Calculated properties

Crystal	Case	Theory	Remark	Dissociation energy at 0 K [eV]
gas-phase dissociation GaMe2F → GaMeF + CH3	-	B2GP-PLYP-D3(BJ)//ωB97X-D3(BJ)	not checked against measurements	3.16
the gas-phase dissociation SO2F → SOF + O	-	ωB97M-V//ωB97X-D3(BJ)	not checked against measurements	3.59
loss of one Ga atom from Ga(NCO) to give NCO in the gas phase	-	ωB97M-V//ωB97X-D3(BJ)	not checked against measurements	4.60
the gas-phase dissociation InH3(NCMe) → InH2(NCMe) + H	NCMe: acetonitrile	ωB97M-V//ωB97X-D3(BJ)	not checked against measurements	3.17
gas-phase dissociation MeNO2 → CH2NO2 + H	parent molecule: nitromethane	PBE0-D3(BJ)//ωB97X-D3(BJ)	not checked against measurements	4.13
gas-phase dissociation Si(NMe2)4 → Si(NMe2)3 + NMe2	-	B2GP-PLYP-D3(BJ)//ωB97X-D3(BJ)	not checked against measurements	4.20
gas-phase dissociation Ti(NMe2) → Ti + NMe2	-	r2SCAN-D4//ωB97X-D3(BJ)	not checked against measurements; a ground state's spin is unsure	3.47
gas-phase dissociation SeMeCl → SeMe + Cl	-	CCSD(T)//ωB97X-D3(BJ)	not checked against measurements	2.58
reaction RuH(CO)3(g) → RuH(CO)2(g) + CO(g)	-	PBE0-D3(BJ)//ωB97X-D3(BJ)	not checked against measurements	1.72
gas-phase dissociation IrCp(NMe3) → Ir(NMe3) + Cp	-	r2SCAN-D4//ωB97X-D3(BJ)	not checked against measurements	3.48
gas-phase dissociation CuCp(NH3) → Cu(NH3) + Cp	-	PBE0-D3(BJ)//ωB97X-D3(BJ)	not checked against measurements	3.09
cleavage of the InI2–Cl bond in gas-phase InClI2	-	B2GP-PLYP-D3(BJ)//ωB97X-D3(BJ)	not checked against measurements	3.52
cleavage of the SiHCl2–Cl bond in gas-phase SiHCl3	-	r2SCAN-D4//ωB97X-D3(BJ)	not checked against measurements	4.60
cleavage of the CrOCl2–O bond in gas-phase CrO2Cl2	-	B2GP-PLYP-D3(BJ)//ωB97X-D3(BJ)	not checked against measurements; the double hybrid and the other functionals disagree; spin-contaminated	5.98
reaction SnF(NH2)3(g) → SnF(NH2)2(g) + NH2(g)	-	ωB97M-V//ωB97X-D3(BJ)	not checked against measurements	3.12
gas-phase dissociation SiCl3(NHtBu) → SiCl3 + NHtBu	-	ωB97M-V//ωB97X-D3(BJ)	not checked against measurements	4.55